MACE-MPA-0 (machine-learned potential) predicts that cubic VRuRhZn (space group F-43m) has a longitudinal sound velocity v_l (polycrystalline) of 5.688 km/s, a polycrystalline transverse sound velocity of 2.709 km/s and an elastic Debye temperature θ_D of 379.9 K.
PBEsol gives MoRh2 (space group Cmcm) a longitudinal sound velocity v_l (polycrystalline) of 6.512 km/s, a polycrystalline transverse sound velocity of 3.595 km/s and an elastic Debye temperature θ_D of 495.1 K.
PET-MAD-S 1.6 (machine-learned potential) gives cubic NaAg2AlF6 (space group Fm-3m) a longitudinal sound velocity v_l (polycrystalline) of 4.525 km/s, a polycrystalline transverse sound velocity of 2.274 km/s and an elastic Debye temperature θ_D of 329.1 K.
PBEsol predicts that tetragonal Zr4Ti3NbGe4 (space group I-42m) has a longitudinal sound velocity v_l (polycrystalline) of 5.710 km/s, a polycrystalline transverse sound velocity of 3.011 km/s and an elastic Debye temperature θ_D of 384.1 K.
PBEsol predicts that monoclinic InAl2P2As (space group Cm) has a longitudinal sound velocity v_l (polycrystalline) of 5.846 km/s, a polycrystalline transverse sound velocity of 3.233 km/s and an elastic Debye temperature θ_D of 378.4 K.
GFN1-xTB (tight binding) predicts that monoclinic BeAg2IBr3 (space group Cm) has a longitudinal sound velocity v_l (polycrystalline) of 2.414 km/s, a polycrystalline transverse sound velocity of 1.081 km/s and an elastic Debye temperature θ_D of 114.3 K.
PBEsol gives monoclinic Ba8PdPtP2 (space group C2/m) a longitudinal sound velocity v_l (polycrystalline) of 2.146 km/s, a polycrystalline transverse sound velocity of 1.064 km/s and an elastic Debye temperature θ_D of 99.35 K.
SevenNet-0 (machine-learned potential) predicts that cubic Mg2PbO4 (space group Fd-3m) has a longitudinal sound velocity v_l (polycrystalline) of 5.193 km/s, a polycrystalline transverse sound velocity of 2.578 km/s and an elastic Debye temperature θ_D of 371.6 K.
PBEsol gives triclinic Gd5ScTeO12 (space group P1) a longitudinal sound velocity v_l (polycrystalline) of 5.587 km/s, a polycrystalline transverse sound velocity of 2.967 km/s and an elastic Debye temperature θ_D of 414.1 K.
r2SCAN gives monoclinic BeCd3Se2Te2 (space group C2) a longitudinal sound velocity v_l (polycrystalline) of 3.705 km/s, a polycrystalline transverse sound velocity of 1.882 km/s and an elastic Debye temperature θ_D of 206.0 K.
PBEsol gives orthorhombic Hf2Nb3Mo (space group Cmmm) a longitudinal sound velocity v_l (polycrystalline) of 4.474 km/s, a polycrystalline transverse sound velocity of 2.109 km/s and an elastic Debye temperature θ_D of 267.9 K.
PET-OMat-S (machine-learned potential) gives cubic CoPd7 (space group Fm-3m) a longitudinal sound velocity v_l (polycrystalline) of 4.492 km/s, a polycrystalline transverse sound velocity of 2.157 km/s and an elastic Debye temperature θ_D of 293.6 K.
PBEsol predicts that WFeIrRh (space group I-4m2) has a longitudinal sound velocity v_l (polycrystalline) of 5.581 km/s, a polycrystalline transverse sound velocity of 3.115 km/s and an elastic Debye temperature θ_D of 432.9 K.
PBEsol gives orthorhombic Nb2HfC3 (space group Immm) a longitudinal sound velocity v_l (polycrystalline) of 7.728 km/s, a polycrystalline transverse sound velocity of 4.680 km/s and an elastic Debye temperature θ_D of 684.7 K.
PBEsol predicts that orthorhombic BeZnS2 (space group Pmc2_1) has a longitudinal sound velocity v_l (polycrystalline) of 6.548 km/s, a polycrystalline transverse sound velocity of 3.646 km/s and an elastic Debye temperature θ_D of 474.5 K.
PBEsol gives Pd4Si (space group Cmmm) a longitudinal sound velocity v_l (polycrystalline) of 5.151 km/s, a polycrystalline transverse sound velocity of 2.449 km/s and an elastic Debye temperature θ_D of 333.7 K.
PBEsol predicts that monoclinic Ta3AgAu2 (space group C2/m) has a longitudinal sound velocity v_l (polycrystalline) of 4.240 km/s, a polycrystalline transverse sound velocity of 2.109 km/s and an elastic Debye temperature θ_D of 274.4 K.
MACE-MPA-0 (machine-learned potential) predicts that cubic RuPdSi2 (space group Fm-3m) has a longitudinal sound velocity v_l (polycrystalline) of 5.470 km/s, a polycrystalline transverse sound velocity of 1.502 km/s and an elastic Debye temperature θ_D of 215.4 K.
PBEsol predicts that monoclinic Y2ScPt6Pd3 (space group C2/m) has a longitudinal sound velocity v_l (polycrystalline) of 4.472 km/s, a polycrystalline transverse sound velocity of 2.317 km/s and an elastic Debye temperature θ_D of 304.5 K.
PBEsol gives orthorhombic Hf6Sc2In (space group Immm) a longitudinal sound velocity v_l (polycrystalline) of 3.823 km/s, a polycrystalline transverse sound velocity of 2.068 km/s and an elastic Debye temperature θ_D of 246.8 K.
PET-OMat-S (machine-learned potential) predicts that cubic ZrRuIrAl (space group F-43m) has a longitudinal sound velocity v_l (polycrystalline) of 5.576 km/s, a polycrystalline transverse sound velocity of 3.067 km/s and an elastic Debye temperature θ_D of 406.2 K.
PBEsol gives CsRb5Cl2Br4 (space group C2/m) a longitudinal sound velocity v_l (polycrystalline) of 2.660 km/s, a polycrystalline transverse sound velocity of 1.454 km/s and an elastic Debye temperature θ_D of 141.9 K.
r2SCAN gives cubic CuSn2 (space group Fm-3m) a longitudinal sound velocity v_l (polycrystalline) of 3.447 km/s, a polycrystalline transverse sound velocity of 1.307 km/s and an elastic Debye temperature θ_D of 157.2 K.
PBEsol predicts that orthorhombic ordered Zr0.5Ti0.5CoSi (space group Imma) has a longitudinal sound velocity v_l (polycrystalline) of 7.036 km/s, a polycrystalline transverse sound velocity of 3.995 km/s and an elastic Debye temperature θ_D of 550.6 K.
PET-OMAD-S (machine-learned potential) predicts that cubic Na2AgSn (space group F-43m) has a longitudinal sound velocity v_l (polycrystalline) of 3.312 km/s, a polycrystalline transverse sound velocity of 1.745 km/s and an elastic Debye temperature θ_D of 208.8 K.
PET-OMAD-S (machine-learned potential) gives Mo6PtAl (space group Pm-3) a longitudinal sound velocity v_l (polycrystalline) of 6.174 km/s, a polycrystalline transverse sound velocity of 3.417 km/s and an elastic Debye temperature θ_D of 459.1 K.
PBEsol gives Sc4PdAu3Ag4 (space group Imm2) a longitudinal sound velocity v_l (polycrystalline) of 4.277 km/s, a polycrystalline transverse sound velocity of 2.198 km/s and an elastic Debye temperature θ_D of 281.2 K.
PBEsol gives orthorhombic Ca4RuIr3Ga2Si2 (space group Fmm2) a longitudinal sound velocity v_l (polycrystalline) of 4.356 km/s, a polycrystalline transverse sound velocity of 2.574 km/s and an elastic Debye temperature θ_D of 312.4 K.
PBEsol gives cubic TiRuFeGe (space group F-43m) a longitudinal sound velocity v_l (polycrystalline) of 6.649 km/s, a polycrystalline transverse sound velocity of 3.642 km/s and an elastic Debye temperature θ_D of 518.0 K.
PBEsol gives orthorhombic Ti6Nb2MoNi3 (space group Cmmm) (remark: doubtful: it relaxed to a cell whose proportions differ from the given one's by over 8%) a longitudinal sound velocity v_l (polycrystalline) of 5.724 km/s, a polycrystalline transverse sound velocity of 2.709 km/s and an elastic Debye temperature θ_D of 370.7 K.
PBEsol gives monoclinic ordered BeZnTe1.5S0.5 (space group Cm) a longitudinal sound velocity v_l (polycrystalline) of 4.476 km/s, a polycrystalline transverse sound velocity of 2.521 km/s and an elastic Debye temperature θ_D of 295.6 K.
PBEsol gives cubic Sr4Au4BiSb3 (space group P-43m) a longitudinal sound velocity v_l (polycrystalline) of 3.077 km/s, a polycrystalline transverse sound velocity of 1.467 km/s and an elastic Debye temperature θ_D of 161.5 K.